Relaxed structures from a DFT study of an ordered monolayer of C6H6O (R-OH → RO* + ½ H2, R = phenyl) on bare NiAl(110)

They can include metastable forms, forms that only their symmetry keeps from distorting, and reference structures, such as a clean host or a free molecule. Many lattices were held, and may come from another functional. Learned potentials proposed many of the starting structures, and made any amorphous part.

A slab (16 Al, 12 C, 10 H, 16 Ni and 2 O atoms), relaxed in rev-vdW-DF2 with the first 16 atoms held:
56
Lattice="5.7149 0 0 0 8.0821 0 0 0 30" pbc="T T F"
Al 1.429 0 1
Al 4.286 0 1
Ni 0 2.021 1
Ni 2.857 2.021 1
Al 1.429 4.041 1
Al 4.286 4.041 1
Ni 0 6.062 1
Ni 2.857 6.062 1
Ni 0 0 3.021
Ni 2.857 0 3.021
Al 1.429 2.021 3.021
Al 4.286 2.021 3.021
Ni 0 4.041 3.021
Ni 2.857 4.041 3.021
Al 1.429 6.062 3.021
Al 4.286 6.062 3.021
Ni 2.856 2.018 4.988
Al 1.425 4.036 5.043
Al 4.291 4.036 5.03
Ni 0.002 6.059 4.989
Al 1.433 8.077 5.043
Al 4.281 8.078 5.029
Ni 5.713 2.015 5.164
Ni 2.86 6.056 5.164
Ni 2.876 0.079 6.947
Ni 2.877 3.959 6.921
Ni 5.698 4.12 6.946
Ni 5.695 8 6.921
Al 1.441 2.014 7.275
Al 4.295 2.012 7.309
Al 1.418 6.056 7.275
Al 4.279 6.052 7.306
O 0.041 2.151 8.632
O 2.818 6.199 8.631
H 1.909 3.582 9.841
H 0.959 7.631 9.854
C 0.04 2.503 9.976
C 2.823 6.541 9.977
H 3.887 1.479 10.37
H 4.69 5.511 10.359
C 1.09 3.267 10.497
C 1.776 7.304 10.506
C 4.692 2.093 10.787
C 3.885 6.121 10.784
C 1.069 3.631 11.844
C 1.797 7.649 11.858
C 4.683 2.466 12.133
C 3.893 6.475 12.134
H 1.884 4.24 12.243
H 0.982 0.174 12.264
C 0.009 3.234 12.665
C 2.853 7.236 12.677
H 3.85 2.148 12.765
H 4.724 6.146 12.762
H 5.707 3.526 13.717
H 2.867 7.508 13.734

A slab (16 Al, 12 C, 10 H, 16 Ni and 2 O atoms), relaxed in rev-vdW-DF2 with the first 16 atoms held:
56
Lattice="5.7149 0 0 0 8.0821 0 0 0 30" pbc="T T F"
Al 1.429 0 1
Al 4.286 0 1
Ni 0 2.021 1
Ni 2.857 2.021 1
Al 1.429 4.041 1
Al 4.286 4.041 1
Ni 0 6.062 1
Ni 2.857 6.062 1
Ni 0 0 3.021
Ni 2.857 0 3.021
Al 1.429 2.021 3.021
Al 4.286 2.021 3.021
Ni 0 4.041 3.021
Ni 2.857 4.041 3.021
Al 1.429 6.062 3.021
Al 4.286 6.062 3.021
Ni 2.88 2.016 5.02
Al 1.416 4.017 5.033
Al 4.285 4.039 5.039
Ni 2.834 6.058 5.019
Al 1.429 8.08 5.041
Al 4.3 8.058 5.034
Ni 5.694 2.005 5.157
Ni 0.022 6.046 5.156
Ni 2.823 4.022 6.927
Ni 5.708 4.044 6.948
Ni 2.892 8.066 6.928
Ni 0.005 8.081 6.951
Al 1.47 2.002 7.211
Al 4.24 6.042 7.203
Al 4.232 1.976 7.298
Al 1.483 6.016 7.301
O 5.243 2.64 8.691
O 0.501 6.69 8.704
C 4.902 3.117 9.941
C 0.854 7.166 9.949
H 3.006 2.065 10.039
H 2.748 6.11 10.035
H 4.744 0.204 10.137
H 1.017 4.233 10.116
C 3.694 2.747 10.549
C 0.078 3.964 10.605
C 2.064 6.792 10.55
C 5.685 8.015 10.62
C 3.389 3.231 11.823
C 2.378 7.274 11.823
C 0.296 0.415 11.888
C 5.476 4.447 11.874
H 2.446 2.935 12.288
H 3.322 6.975 12.283
H 5.317 1.089 12.397
H 0.459 5.121 12.378
C 1.499 0.045 12.496
C 4.274 4.082 12.49
H 1.753 0.422 13.49
H 4.028 4.461 13.484

A slab (16 Al, 12 C, 10 H, 16 Ni and 2 O atoms), relaxed in rev-vdW-DF2 with the first 16 atoms held:
56
Lattice="-5.7149 4.0411 0 -5.7149 -4.0411 0 0 0 30" pbc="T T F"
Ni -5.715 -2.02 1
Ni -2.857 -2.02 1
Al -10.001 0 1
Al -7.144 0 1
Al -4.286 0 1
Al -1.429 0 1
Ni -5.715 2.021 1
Ni -2.857 2.021 1
Al -7.144 -2.021 3.021
Al -4.286 -2.021 3.021
Ni -8.572 0 3.021
Ni -5.715 0 3.021
Ni -2.857 0 3.021
Ni 0 0 3.021
Al -7.144 2.021 3.021
Al -4.286 2.021 3.021
Ni -5.715 -2.015 5.022
Al -10.016 0.008 5.021
Al -7.129 0.007 5.019
Al -4.3 0.008 5.021
Al -1.414 0.007 5.019
Ni -5.715 2.026 5.022
Ni -8.572 -2.012 5.133
Ni -2.856 -2.012 5.133
Ni -8.568 0.005 6.843
Ni -2.853 0.005 6.842
Ni -5.719 -4.022 6.966
Ni -5.719 0.015 6.965
Al -7.126 -2.003 7.324
Al -4.307 -2.006 7.308
Al -7.117 2.039 7.323
Al -4.315 2.035 7.311
O -8.575 1.842 8.645
O -2.874 1.846 8.648
H -4.784 0.54 9.925
H -10.49 0.553 9.931
C -8.558 1.516 9.995
C -2.857 1.512 9.996
H -6.639 -1.619 10.322
H -6.621 2.418 10.314
C -9.642 0.839 10.562
C -3.938 0.827 10.558
C -7.466 -2.175 10.775
C -7.45 1.87 10.771
C -9.611 0.517 11.919
C -3.907 0.496 11.913
C -7.452 -2.508 12.13
C -7.436 1.545 12.127
H -4.744 -0.057 12.347
H -10.45 -0.029 12.357
H -6.591 -2.222 12.739
C -2.81 0.849 12.704
C -8.512 0.869 12.707
H -6.573 1.83 12.734
H -8.491 0.608 13.767
H -2.788 0.58 13.763

A slab (20 Al, 12 C, 10 H, 20 Ni and 2 O atoms), relaxed in rev-vdW-DF2 with the first 20 atoms held:
64
Lattice="2.8575 8.0821 0 -5.7149 4.0411 0 0 0 30" pbc="T T F"
Ni -2.857 2.021 1
Ni 0 2.021 1
Al -4.286 4.041 1
Al -1.429 4.041 1
Al 1.429 4.041 1
Ni -2.857 6.062 1
Ni 0 6.062 1
Al -1.429 8.082 1
Al 1.429 8.082 1
Ni -2.858 10.103 1
Ni 0 0 3.021
Al -1.429 2.021 3.021
Ni -2.857 4.041 3.021
Ni 0 4.041 3.021
Al -4.286 6.062 3.021
Al -1.429 6.062 3.021
Al 1.429 6.062 3.021
Ni -2.857 8.082 3.021
Ni 0 8.082 3.021
Al -1.429 10.103 3.021
Ni -2.865 2.039 5.004
Ni 0 2.019 5.003
Al -4.292 4.038 5.047
Al -1.424 4.043 5.046
Ni -2.851 6.042 5.004
Al -4.281 8.076 5.028
Al -1.429 8.082 5.031
Al 1.424 8.087 5.029
Ni 0.014 6.065 5.18
Ni -2.872 10.098 5.181
Ni -0.037 0.077 6.924
Ni 0.036 3.963 6.92
Ni -2.851 8.018 6.926
Ni -0.007 8.144 6.927
Ni -2.858 4.04 6.964
Al -1.452 2.045 7.209
Al -4.263 6.037 7.209
Al -1.431 6.051 7.298
Al -1.426 10.111 7.297
Al 1.427 6.059 7.462
O -0.061 5.901 8.704
O -2.798 10.268 8.698
H 1.396 4.058 9.93
H 1.496 8.097 9.922
C -0.236 5.466 10.016
C -2.637 10.676 10.022
H -1.919 6.78 10.331
H -1.006 9.3 10.351
C 0.602 4.484 10.549
C 2.259 7.632 10.554
C -1.276 6.012 10.772
C -1.635 10.08 10.792
C 0.396 4.053 11.861
C 2.443 8.028 11.879
C -1.47 5.573 12.082
C -1.463 10.485 12.117
H 1.046 3.28 12.278
H 1.805 8.812 12.296
C -0.637 4.595 12.631
H -2.283 5.998 12.676
H -0.683 10.017 12.723
C -2.279 11.477 12.665
H -4.999 3.707 13.702
H -0.793 4.255 13.657

A slab (20 Al, 12 C, 10 H, 20 Ni and 2 O atoms), relaxed in rev-vdW-DF2 with the first 20 atoms held:
64
Lattice="2.8575 8.0821 0 -5.7149 4.0411 0 0 0 30" pbc="T T F"
Ni -2.857 2.021 1
Ni 0 2.021 1
Al -4.286 4.041 1
Al -1.429 4.041 1
Al 1.429 4.041 1
Ni -2.857 6.062 1
Ni 0 6.062 1
Al -1.429 8.082 1
Al 1.429 8.082 1
Ni -2.858 10.103 1
Ni 0 0 3.021
Al -1.429 2.021 3.021
Ni -2.857 4.041 3.021
Ni 0 4.041 3.021
Al -4.286 6.062 3.021
Al -1.429 6.062 3.021
Al 1.429 6.062 3.021
Ni -2.857 8.082 3.021
Ni 0 8.082 3.021
Al -1.429 10.103 3.021
Ni -0.003 2.009 5.034
Al -1.426 4.039 4.98
Ni -2.852 6.073 5.031
Al -4.297 4.034 5.06
Ni 0.005 6.057 5.059
Al -4.278 8.088 5.064
Al -1.439 8.078 5.06
Al 1.439 8.087 5.062
Ni -0.008 10.104 5.053
Ni -2.856 10.103 5.192
Ni -0.113 3.999 6.914
Ni -2.751 4.075 6.899
Ni -0.016 0.026 7.039
Ni -2.831 8.048 7.032
Ni -0.007 8.088 6.981
Al -4.281 6.053 7.107
Al -1.427 1.995 7.197
Al -1.44 6.084 7.205
Al 1.335 6.114 7.218
Al -1.345 10.075 7.245
O -3.921 9.059 8.578
O -1.957 11.026 8.668
C -4.236 3.437 9.811
H 0.158 1.095 9.896
C -3.758 9.153 9.936
H -2.305 7.565 9.988
H 0.009 9.873 10.01
H 0.529 6.721 10.15
C -3.181 2.747 10.426
C -4.709 4.63 10.367
C -2.857 8.3 10.58
C 1.229 6.059 10.669
C -4.106 5.148 11.515
C -2.577 3.281 11.564
H -4.474 6.086 11.936
H -1.743 2.747 12.028
C 1.428 6.161 12.045
C -2.668 8.414 11.958
C -3.03 4.485 12.11
H -1.956 7.75 12.455
H 0.873 6.912 12.612
C -3.376 9.365 12.696
H -2.551 4.9 13
H -3.219 9.457 13.772

A slab (20 Al, 12 C, 10 H, 20 Ni and 2 O atoms), relaxed in rev-vdW-DF2 with the first 20 atoms held:
64
Lattice="2.8575 8.0821 0 -5.7149 4.0411 0 0 0 30" pbc="T T F"
Ni -2.857 2.021 1
Ni 0 2.021 1
Al -4.286 4.041 1
Al -1.429 4.041 1
Al 1.429 4.041 1
Ni -2.857 6.062 1
Ni 0 6.062 1
Al -1.429 8.082 1
Al 1.429 8.082 1
Ni -2.858 10.103 1
Ni 0 0 3.021
Al -1.429 2.021 3.021
Ni -2.857 4.041 3.021
Ni 0 4.041 3.021
Al -4.286 6.062 3.021
Al -1.429 6.062 3.021
Al 1.429 6.062 3.021
Ni -2.857 8.082 3.021
Ni 0 8.082 3.021
Al -1.429 10.103 3.021
Ni -0.015 2.032 5.041
Al -4.278 4.052 5.027
Al -1.452 4.058 5.008
Ni -2.862 6.097 5.044
Ni 0.014 6.06 5.044
Al 1.431 8.096 5.044
Ni -2.831 2.028 5.052
Al -4.279 8.095 5.083
Al -1.432 8.094 5.059
Ni -2.872 10.107 5.117
Ni -0.129 3.988 6.907
Ni -5.699 4.055 6.939
Ni -2.837 4.046 6.955
Ni -2.813 8.069 7.038
Ni 0.021 8.124 6.957
Al -4.289 6.046 7.152
Al -1.415 6.076 7.17
Al -1.376 10.145 7.173
Al 1.387 6.14 7.277
Al -1.392 1.993 7.665
O -3.664 9.213 8.675
O -1.443 1.907 9.438
H -3.208 3.875 9.573
C 1.445 4.595 9.77
H -2.878 6.994 9.832
H -0.017 6.173 9.993
C -2.534 1.933 10.237
C -3.439 3.013 10.207
C -3.771 7.434 10.285
C 0.344 5.213 10.377
H -5.287 3.842 10.943
C -1.73 11.085 11.007
C 0.076 8.949 11.12
H 0.788 8.12 11.154
C -4.387 6.844 11.39
C -0.267 4.611 11.478
H -3.996 5.902 11.782
H -1.136 5.091 11.937
C -1.062 8.958 11.927
C -1.977 10.017 11.869
C 0.216 3.403 11.986
H -2.877 9.999 12.487
H -1.246 8.118 12.602
H -0.277 2.928 12.837

A slab (20 Al, 12 C, 10 H, 20 Ni and 2 O atoms), relaxed in rev-vdW-DF2 with the first 20 atoms held:
64
Lattice="2.8575 8.0821 0 -5.7149 4.0411 0 0 0 30" pbc="T T F"
Ni -2.857 2.021 1
Ni 0 2.021 1
Al -4.286 4.041 1
Al -1.429 4.041 1
Al 1.429 4.041 1
Ni -2.857 6.062 1
Ni 0 6.062 1
Al -1.429 8.082 1
Al 1.429 8.082 1
Ni -2.858 10.103 1
Ni 0 0 3.021
Al -1.429 2.021 3.021
Ni -2.857 4.041 3.021
Ni 0 4.041 3.021
Al -4.286 6.062 3.021
Al -1.429 6.062 3.021
Al 1.429 6.062 3.021
Ni -2.857 8.082 3.021
Ni 0 8.082 3.021
Al -1.429 10.103 3.021
Al -4.279 4.041 5.032
Al -1.422 4.048 5.045
Al 1.426 4.043 5.032
Ni -0.001 6.064 5.012
Al -1.429 8.091 5.031
Ni -2.868 10.116 5.001
Ni -2.829 2.013 5.064
Ni -0.018 2.018 5.088
Ni -2.849 6.065 5.139
Al 1.419 8.083 5.06
Ni -5.698 4.042 6.935
Ni -2.835 3.952 6.927
Ni -2.864 8.159 6.919
Ni 0.004 4.056 6.958
Ni -0.043 8.069 6.961
Al -4.29 6.081 7.221
Al 1.405 6.082 7.231
Al -1.443 10.101 7.167
Al -1.424 6.064 7.32
Al -1.406 2.014 7.546
O -2.934 5.882 8.57
O -1.294 1.851 9.326
H -5.327 3.963 9.958
C -3.128 5.732 9.954
H -1.903 3.95 10.074
H -4.417 7.463 10.063
C 1.251 8.824 10.053
C 2.224 7.843 10.313
H -0.798 9.422 10.356
C -0.052 8.644 10.545
C -2.527 4.665 10.619
C -3.956 6.64 10.616
C 1.885 6.691 11.028
H -3.066 9.973 11.221
C -0.38 7.492 11.264
C 0.583 6.506 11.5
H -1.398 7.362 11.641
C -2.766 4.508 11.986
C -4.186 6.465 11.981
H 0.316 5.606 12.059
H 0.873 3.122 12.508
H -2.311 3.664 12.512
C -3.593 5.403 12.67
H -3.784 5.268 13.736
